Calculated properties

With HSE06 (partly with r2SCAN force constants) + T-matrix and Boltzmann transport, we obtain for B on Ga's site in alpha-Ga2O3 (R-3c) (charge +4, B relaxed off the site, no free-carrier scattering, 1e20 defects/cm³) (remark: the same calculation in r2SCAN missed its lab check on dopants that give free carriers; the defect's scattering is probably a little low; rough, as an atom is too loosely held to be harmonic) a mean phonon scattering rate at 1.5 THz due solely to defect-induced IFC changes of 200 ns⁻¹, a mean phonon scattering rate at 2 THz due solely to defect-induced IFC changes of 220 ns⁻¹, a mean phonon scattering rate at 3 THz due solely to defect-induced IFC changes of 210 ns⁻¹, a mean phonon scattering rate at 4 THz due solely to defect-induced IFC changes of 170 ns⁻¹, a mean phonon scattering rate at 6 THz due solely to defect-induced IFC changes of 180 ns⁻¹ and a mean phonon scattering rate at 8 THz due solely to defect-induced IFC changes of 210 ns⁻¹.
With HSE06 on r2SCAN geometries, we obtain for an O atom (bonded to 2 In and 1 Ga; 3.86 Å from the defect) at interstitial H (charge -1; as a hydroxyl; nearest metals Ga at 2.3 Å, Ga at 2.6 Å, In at 2.6 Å, Ga at 2.6 Å and In at 2.7 Å) in amorphous In-Ga mixed oxide with a molar In-to-Ga ratio of 1:1 (remark: such values missed their lab check; a learned potential made the glass; metals trap two of the electrons, and in HSE06 such forms are almost never as stable as charge +1; includes a lasting rearrangement of the glass) a nuclear quadrupole coupling constant C_Q of ¹⁷O of 5.48 MHz.
With ωB97M-V//ωB97X-D3(BJ), we obtain for an intermediate of the gas-phase ligand exchange Rh(acac)(cod) + SiH2Cl2 → RhH(cod) + SiHCl2OC(CH3)(CHC(CH3)(O)) (singlet, whose only reacting bonds are the old Rh-O and the new Rh-H, off the path; acac: acetylacetonate, cod: 1,5-cyclooctadiene) (remark: not checked against measurements) a 298 K enthalpy referenced to the isolated reactants of -28.1 kJ/mol.
With r2SCAN+rVV10, we obtain for polar o-HfO2 co-doped on the cation sublattice with Al (6.25%) and Ta (6.25%) (ε = -2% (biaxial), (001) film, Hf28Al2Ta2O64 SQS supercell, uniform P reversal, spacer and polar layers trading places) (remark: this method missed its lab check; real films switch at far lower fields) a theoretical intrinsic coercivity from the steepest slope of the polarization-reversal path, forward of 18.3 MV/cm and an intrinsic coercive field from max. dE/dP along the path, backward switching of 17.0 MV/cm.